GGA-PBEsol gives TiVMo2Pd2 (Imma) a longitudinal speed of sound in a polycrystal of 5.853 km/s, a transverse speed of sound in a polycrystal of 2.957 km/s and an elastic Debye temperature of 402.8 K. GGA-PBEsol predicts that Ca$_2$LaYAl$_4$Si$_4$ (No. 12) has a longitudinal speed of sound in a polycrystal of 6.326 km/s, a transverse speed of sound in a polycrystal of 3.848 km/s and an elastic Debye temperature of 456.9 K. GGA-PBEsol predicts that ordered In$_{0.6}$Ga$_{0.4}$P (No. 44) has a longitudinal speed of sound in a polycrystal of 5.216 km/s, a transverse speed of sound in a polycrystal of 2.909 km/s and an elastic Debye temperature of 338.4 K. GGA-PBEsol predicts that Cu$_2$Ni$_2$Zn$_4$SiGe (No. 10) has a longitudinal speed of sound in a polycrystal of 5.421 km/s, a transverse speed of sound in a polycrystal of 2.972 km/s and an elastic Debye temperature of 415.0 K.